First-principles data

Experimentally, CrN (fcc, Fm-3m) has a density of 6.12 g/cm³. Calculations on chromium(III) nitride (P$\bar{6}$m2) with r²SCAN yield a crystal density of 6.856 g cm⁻³, a mean nearest-neighbour (NN) spacing of 2.013 Å, a lattice parameter a of 2.670 Å, a lattice parameter c of 2.589 Å and an average distance from the Cr site to its 6 nearest neighbors of 2.013 Å.
Calculations on B2 VRu (+3% (110) biaxial strain) with r²SCAN yield a crystal density of 9.208 g cm⁻³, a mean nearest-neighbour (NN) spacing of 2.562 Å, a shortest Ru–neighbor distance in the first coordination shell of 2.562 Å, a maximum first-shell bond length around ruthenium of 2.664 Å and an ε$_{⊥}$ (normal to the (110) plane) of -2.970 %.
Calculations on Sr$_{2}$SbH (P4/nmm) with PBEsol yield a crystal density of 4.730 g cm⁻³, a mean nearest-neighbour (NN) spacing of 2.666 Å, a lattice parameter a of 4.805 Å, a lattice parameter c of 9.063 Å and an average Sr-site bond length (first coordination sphere) of 2.507 Å.
Calculations on CsNa$_{2}$Bi (Pmmn) (external pressure of 3 GPa) with HSE06 yield a crystal density of 5.321 g cm⁻³, a mean nearest-neighbour (NN) spacing of 3.397 Å, a shortest Cs–neighbor distance in the first coordination shell of 3.400 Å, a maximum first-shell bond length around cesium of 5.548 Å and a dilatation ΔV/V of -26.85 %.
Calculations on HfRhPtSi (I-4m2) with PBEsol yield a crystal density of 13.84 g cm⁻³, a mean nearest-neighbour (NN) spacing of 2.771 Å, a lattice parameter a of 3.943 Å, a lattice parameter c of 7.791 Å and an average distance from the Si site to its 12 nearest neighbors of 2.777 Å.
Calculations on InAl$_{2}$Se$_{3}$ (C2/m) with r²SCAN+D3(BJ) yield a crystal density of 4.198 g cm⁻³, a mean nearest-neighbour (NN) spacing of 2.462 Å, a lattice parameter a of 17.47 Å, a unit cell dimension b of 3.803 Å, a lattice parameter c of 9.979 Å and a lattice parameter β (conventional cell) of 104.5 degrees.
Calculations on AlB$_{3}$N$_{2}$As$_{2}$ (Cmm2) with r²SCAN yield a crystal density of 4.603 g cm⁻³, a mean nearest-neighbour (NN) spacing of 1.765 Å, a lattice parameter a of 5.424 Å, a unit cell dimension b of 6.559 Å, a lattice parameter c of 4.812 Å and an average distance between N and its 4 nearest neighbours of 1.692 Å.
When unstrained MgO (Fm-3m) is measured, the density is 3.58 g/cm³ (Irtran 5). With r²SCAN, we obtain for rock-salt magnesium monoxide ([001] axis strained uniaxially by -2%) a crystal density of 3.665 g cm⁻³, a mean nearest-neighbour (NN) spacing of 2.056 Å, a shortest O–neighbor distance in the first coordination shell of 2.056 Å, a maximum first-shell bond length around oxygen of 2.108 Å and a mean transverse strain ε$_{trans}$ of 0.489 %.
Calculations on Sn$_{2}$PbSi$_{5}$ (Cm) with r²SCAN yield a crystal density of 4.726 g cm⁻³, a mean nearest-neighbour (NN) spacing of 2.455 Å, a lattice parameter a of 13.85 Å, a unit cell dimension b of 4.167 Å, a lattice parameter c of 7.222 Å and a lattice parameter β (conventional cell) of 99.46 degrees.
With r²SCAN, we obtain for BaSrCu$_{4}$O$_{4}$ (I$\bar{4}$m2) a crystal density of 5.771 g cm⁻³, a mean nearest-neighbour (NN) spacing of 1.976 Å, a lattice parameter a of 5.610 Å, an average distance between Ba and its 6 nearest neighbours of 2.742 Å and an average distance between Sr and its 6 nearest neighbours of 2.691 Å.
With HSE06, we obtain for Co$_{4}$SbAs$_{3}$S$_{4}$ (P1) a crystal density of 6.646 g cm⁻³, a mean nearest-neighbour (NN) spacing of 2.284 Å, a lattice parameter a of 5.616 Å, a unit cell dimension b of 5.621 Å, a lattice parameter c of 5.624 Å and an average distance between As and its 4 nearest neighbours of 2.356 Å.
Calculations on Ga$_{2}$AsN (Cm) with r²SCAN yield a crystal density of 5.850 g cm⁻³, a mean nearest-neighbour (NN) spacing of 2.088 Å, a lattice parameter a of 6.226 Å, a unit cell dimension b of 10.69 Å, a lattice parameter c of 5.844 Å and a lattice parameter β (conventional cell) of 90.03 degrees.
With r²SCAN, we obtain for VNi2Si2 (I4/mmm) a crystal density of 6.086 g cm⁻³, a mean nearest-neighbour (NN) spacing of 2.332 Å, a lattice parameter a of 3.466 Å, a lattice parameter c of 10.20 Å and an average distance from the V site to its 16 nearest neighbors of 2.891 Å.
Calculations on HfVPt2 (Imma) with r²SCAN yield a crystal density of 15.64 g cm⁻³, a mean nearest-neighbour (NN) spacing of 2.643 Å, a lattice parameter a of 4.734 Å, a unit cell dimension b of 4.750 Å, a lattice parameter c of 11.70 Å and an average distance between Hf and its 10 nearest neighbours of 2.842 Å.
With r²SCAN, we obtain for ScAlWO$_{6}$ (P$\bar{3}$1c) a crystal density of 6.048 g cm⁻³, a mean nearest-neighbour (NN) spacing of 1.929 Å, a lattice parameter a of 4.943 Å, a lattice parameter c of 9.130 Å and an average distance from the Sc site to its 6 nearest neighbors of 2.143 Å.
With PBEsol, we obtain for MgHg$_{3}$SeTe$_{3}$ (Amm2) a crystal density of 6.901 g cm⁻³, a mean nearest-neighbour (NN) spacing of 2.723 Å, a lattice parameter a of 4.541 Å, a unit cell dimension b of 9.039 Å, a lattice parameter c of 12.75 Å and an average distance from the Hg site to its 4 nearest neighbors of 2.775 Å.
Calculations on In2SSeTe (P2_1/m) with r²SCAN+D3(BJ) yield a crystal density of 5.771 g cm⁻³, a mean nearest-neighbour (NN) spacing of 2.633 Å, a lattice parameter a of 6.961 Å, a unit cell dimension b of 4.042 Å, a lattice parameter c of 9.927 Å and a lattice parameter β (conventional cell) of 105.2 degrees.
Calculations on distrontium stannate (Pbam) with r²SCAN yield a crystal density of 5.734 g cm⁻³, a mean nearest-neighbour (NN) spacing of 2.202 Å, a lattice parameter a of 6.088 Å, a unit cell dimension b of 10.10 Å, a lattice parameter c of 3.372 Å and an average distance from the Sr site to its 7 nearest neighbors of 2.575 Å.
With HSE06, we obtain for Ca2ZnO3 (Immm) a crystal density of 4.142 g cm⁻³, a mean nearest-neighbour (NN) spacing of 2.084 Å, a lattice parameter a of 3.248 Å, a unit cell dimension b of 3.791 Å, a lattice parameter c of 12.61 Å and an average distance from the Ca site to its 7 nearest neighbors of 2.480 Å.
Calculations on LaPdIrGe$_{2}$ (I$\bar{4}$m2) with r²SCAN yield a crystal density of 10.10 g cm⁻³, a mean nearest-neighbour (NN) spacing of 2.662 Å, a lattice parameter a of 4.294 Å, a lattice parameter c of 10.39 Å and an average distance from the Pd site to its 4 nearest neighbors of 2.500 Å.
With r²SCAN, we obtain for ZnPdAu$_{6}$ (I4/mmm) a crystal density of 16.79 g cm⁻³, a mean nearest-neighbour (NN) spacing of 2.820 Å, a lattice parameter a of 4.038 Å, a lattice parameter c of 16.42 Å and an average distance from the Zn site to its 12 nearest neighbors of 2.823 Å.
With HSE06, we obtain for Li2Sn2BrCl5 (P1) a crystal density of 3.102 g cm⁻³, a mean nearest-neighbour (NN) spacing of 2.518 Å, a lattice parameter a of 6.933 Å, a unit cell dimension b of 7.182 Å, a lattice parameter c of 7.301 Å and an average distance from the Sn site to its 6 nearest neighbors of 3.000 Å.
With r²SCAN, we obtain for HfTiTaN$_{3}$ (I4mm) a crystal density of 11.60 g cm⁻³, a mean nearest-neighbour (NN) spacing of 2.138 Å, a lattice parameter a of 3.101 Å, a lattice parameter c of 13.38 Å and an average distance from the Ta site to its 6 nearest neighbors of 2.214 Å.
Calculations on MgCdHg2Te4 (I-42m) with r²SCAN yield a crystal density of 6.219 g cm⁻³, a mean nearest-neighbour (NN) spacing of 2.816 Å, a lattice parameter a of 6.553 Å, a lattice parameter c of 13.04 Å and an average distance from the Te site to its 4 nearest neighbors of 2.833 Å.